First-principles data

| crystal | space group | case | functional | remark | result |
|---|---|---|---|---|---|
| tetragonal In$_{31}$CrO$_{32}$ | I4mm, #107 | - | r²SCAN | the magnetic order is undecided | net magnetic moment μ 0.05 μ_B/atom |
| monoclinic Sr$_5$NiNb$_{36}$O$_{96}$ | Pm, #6 | - | r²SCAN | - | theoretical density 4.97 g/cc; ΔE vs. competing phases 21 meV atom⁻¹; cohesive energy 6.68 eV atom⁻¹ |
| orthorhombic scandium tungstate | Pbcn, #60 | - | HSE06 | - | theoretical direct band gap 5.87 eV; theoretical energy gap including spin-orbit interaction 5.76 eV |
| monoclinic Ba$_2$GeSb$_2$ | P2$_1$/c, #14 | (22$\bar{1}$) slab | r2SCAN+rVV10 | - | surface formation energy 0.55 J m⁻² |